First-principles data

formula; space group; system; experimental value; method; result
orthorhombic Nd2SiS; Cmcm; -; -; r²SCAN+rVV10; "mass per unit volume 6.05 g/cm³; formation energy ΔE_cp relative to the most competing phases 41 meV atom⁻¹; N(E_F) 0.47 per eV per atom"
tetragonal LiZn2GaS4; I-42m; -; -; r²SCAN+rVV10; "mass per unit volume 3.59 g/cm³; formation energy ΔE_cp relative to the most competing phases 2 meV atom⁻¹; E_coh per atom 3.62 eV atom⁻¹"
orthorhombic Ba2Zn5Ge3; Ibam; -; -; r²SCAN+rVV10; "mass per unit volume 6.43 g/cm³; formation energy ΔE_cp relative to the most competing phases 16 meV atom⁻¹; E_coh per atom 2.93 eV atom⁻¹; N(E_F) 0.30 per eV per atom"
kesterite Cu2BeSnSe4; -; -; -; r²SCAN; "mass per unit volume 5.50 g/cm³; formation energy ΔE_cp relative to the most competing phases 19 meV atom⁻¹; E_coh per atom 3.60 eV atom⁻¹"
tetragonal NiBe8Ge3Si4P16; I-4; -; -; r²SCAN; "mass per unit volume 2.94 g/cm³; formation energy ΔE_cp relative to the most competing phases 63 meV atom⁻¹; E_coh per atom 4.08 eV atom⁻¹"
tetragonal ScTaGe; I4/mmm; -; -; r²SCAN; "mass per unit volume 8.74 g/cm³; formation energy ΔE_cp relative to the most competing phases 23 meV atom⁻¹; E_coh per atom 5.93 eV atom⁻¹; N(E_F) 0.67 per eV per atom"
AgCdGaTe3; Cm; -; -; r²SCAN; "mass per unit volume 5.77 g/cm³; formation energy ΔE_cp relative to the most competing phases 22 meV atom⁻¹; E_coh per atom 2.66 eV atom⁻¹"
hexagonal Mg2SbN; P6_3/mmc; -; -; r²SCAN; "mass per unit volume 4.61 g/cm³; formation energy ΔE_cp relative to the most competing phases 41 meV atom⁻¹; E_coh per atom 3.35 eV atom⁻¹; N(E_F) 0.09 per eV per atom"
Rb3Au7; Cmmm; -; -; r²SCAN; "mass per unit volume 9.86 g/cm³; formation energy ΔE_cp relative to the most competing phases -23 meV atom⁻¹; E_coh per atom 2.91 eV atom⁻¹; N(E_F) 0.21 per eV per atom"
orthorhombic NiBi3; Pnma; -; density 10.9 g/cm³ (single crystal, X-ray density, X-ray diffraction); r²SCAN+rVV10; "mass per unit volume 10.90 g/cm³; formation energy ΔE_cp relative to the most competing phases 13 meV atom⁻¹; E_coh per atom 3.13 eV atom⁻¹; N(E_F) 0.46 per eV per atom"
orthorhombic gadolinium hydride oxide; Pnma; -; -; r²SCAN; "mass per unit volume 7.33 g/cm³; formation energy ΔE_cp relative to the most competing phases -38 meV atom⁻¹; E_coh per atom 5.47 eV atom⁻¹"
tetragonal Ti3O4; I4/mmm; -; -; GGA-PBEsol; "mass per unit volume 5.06 g/cm³; formation energy ΔE_cp relative to the most competing phases 21 meV atom⁻¹; N(E_F) 0.31 per eV per atom"
monoclinic MgInF5; C2/c; -; -; r²SCAN; "mass per unit volume 4.25 g/cm³; formation energy ΔE_cp relative to the most competing phases 21 meV atom⁻¹; E_coh per atom 4.44 eV atom⁻¹"
Cu2ZnSnTe2Se2; C2; -; -; r²SCAN; "mass per unit volume 5.82 g/cm³; formation energy ΔE_cp relative to the most competing phases 41 meV atom⁻¹; E_coh per atom 3.12 eV atom⁻¹"
beta-niobium(V) oxynitride; -; -; -; r²SCAN+rVV10; "mass per unit volume 6.39 g/cm³; formation energy ΔE_cp relative to the most competing phases -77 meV atom⁻¹; E_coh per atom 6.86 eV atom⁻¹"
ZrTiCo4; F-43m; -; -; r²SCAN; "mass per unit volume 7.83 g/cm³; formation energy ΔE_cp relative to the most competing phases 63 meV atom⁻¹; E_coh per atom 5.10 eV atom⁻¹; N(E_F) 0.62 per eV per atom"
orthorhombic V3GaN; Cmcm; without spin polarization; -; r²SCAN; "mass per unit volume 6.68 g/cm³; E_coh per atom 5.10 eV atom⁻¹; N(E_F) 0.676 per eV per atom"
tetragonal PdAu2Zn; I4/mmm; -; -; r²SCAN; "mass per unit volume 14.71 g/cm³; formation energy ΔE_cp relative to the most competing phases 51 meV atom⁻¹; E_coh per atom 3.34 eV atom⁻¹; N(E_F) 0.26 per eV per atom"
orthorhombic copper(I) tetrathiophosphate; Pmn2_1; -; -; r²SCAN+rVV10; "mass per unit volume 4.29 g/cm³; formation energy ΔE_cp relative to the most competing phases -69 meV atom⁻¹; E_coh per atom 3.90 eV atom⁻¹"
MgAlO(PO4); P21/c; -; MgAlO(PO4) (α, monoclinic): density 2.708 g/cm³ (298 K, calculated from X-ray cell); r²SCAN; "mass per unit volume 2.72 g/cm³; formation energy ΔE_cp relative to the most competing phases 0 meV atom⁻¹; E_coh per atom 5.81 eV atom⁻¹"
Cd3InSbTe3; R3m; -; -; r²SCAN+rVV10; "mass per unit volume 5.71 g/cm³; formation energy ΔE_cp relative to the most competing phases 44 meV atom⁻¹; E_coh per atom 2.51 eV atom⁻¹"
tetragonal Ti6CN2; P4_2/mnm; -; -; r²SCAN; "mass per unit volume 4.82 g/cm³; formation energy ΔE_cp relative to the most competing phases -3 meV atom⁻¹; E_coh per atom 6.26 eV atom⁻¹; N(E_F) 0.47 per eV per atom"
orthorhombic Tb2PdO4; Cmce; -; -; r²SCAN; "mass per unit volume 8.71 g/cm³; formation energy ΔE_cp relative to the most competing phases 11 meV atom⁻¹"
triclinic calcium manganese diphosphate; P-1; -; -; r²SCAN+U; "mass per unit volume 3.43 g/cm³; formation energy ΔE_cp relative to the most competing phases -6 meV atom⁻¹"